Computed values

r2SCAN on HSE06 geometries predicts that interstitial Hf in diamond cubic Si in Fd-3m (charge 0, spin 1, about C3v symmetry, nucleus: Si with 4 Si at 2.34 to 2.46 Å and 1 Hf at 2.77 Å, 2.77 Å from the atom with the most spin, mean of 3 alike) (remark: the ground state is unsure; sensitive to the k-mesh) has a spin density integrated over the atom's Voronoi cell of 0.123 electrons.